Simulation summary

formula  symmetry  theory  result
Sr₆P₃N  R3̄  r²SCAN+rVV10  Vzz(P) -1.65 ×10²¹ V/m²; ηQ(P) 0.89
Rh₄Ir₂Pd  R3̄m  r²SCAN  Rh–Ir nearest-neighbor distance 2.67 Å; smallest palladium–palladium separation d_min 2.71 Å